First-principles data

Sr2B2S5 (P1), neutral vacant Sr site (Va_{Sr}) (10-fold site), 36-atom cell, from the pure elements
functional: PBEsol
defect formation energy: 7.05 eV

ordered Sn0.25Si0.75 (P-4m2), neutral vacant Si site (Va_{Si}) (site 3 of 5), 24-atom cell, Sn-rich
functional: HSE06
remark: doubtful: it includes the strain energy of another functional's geometry
defect formation energy: 2.95 eV